Calculated properties

formula & symmetry & functional & adsorption energy of H by RPBE [eV] \\
\hline
(102)-oriented As4 Be1 Ge2 Zn1 surface & I$\bar{4}$2m & RPBE & 0.04 \\